{"compound": "cubic Pb1 Po1", "space_group": "F-43m", "method": "DFT (PBEsol)", "remark": "doubtful: the gap is so narrow that the bands may be inverted", "hole effective mass (harmonic mean over directions) [m_e]": 0.333}
{"compound": "In2SSe2", "space_group": "Imm2", "method": "HLE17", "remark": "doubtful", "hole effective mass (harmonic mean over directions) [m_e]": 1.721}
{"compound": "tetragonal Mg1 Sn1 Te4 Zn2", "space_group": "I-4", "method": "DFT (PBEsol)", "hole effective mass (harmonic mean over directions) [m_e]": 0.583, "elastic stiffness c11 [GPa]": 51.34, "elastic stiffness c12 [GPa]": 35.49, "elastic stiffness c13 [GPa]": 34.31, "elastic stiffness c33 [GPa]": 40.49}
{"compound": "orthorhombic O4 Y2 Zn1", "space_group": "Cmcm", "method": "PBEsol+U", "hole effective mass (harmonic mean over directions) [m_e]": 1.200}
{"compound": "cubic Hf1 O8 Sr6", "space_group": "Fm-3m", "method": "r2SCAN meta-GGA", "remark": "doubtful", "hole effective mass (harmonic mean over directions) [m_e]": 1.420}
{"compound": "MgHg2ZnTe4", "space_group": "R3m", "method": "r2SCAN meta-GGA", "hole effective mass (harmonic mean over directions) [m_e]": 0.106}
{"compound": "rhombohedral Hf3 S3 Se2 Te1", "space_group": "R3", "method": "r2SCAN+D3(BJ)-ATM+SOC", "hole effective mass (harmonic mean over directions) [m_e]": 0.268}
{"compound": "tetragonal Ca1 S4 Sr3", "space_group": "P4/mmm", "method": "DFT (PBEsol)", "hole effective mass (harmonic mean over directions) [m_e]": 0.497, "Hill-averaged shear modulus GH [GPa]": 35.92, "polycrystalline Young's modulus (Hill) [GPa]": 88.48, "elastic stiffness c11 [GPa]": 99.93, "elastic stiffness c12 [GPa]": 45.17}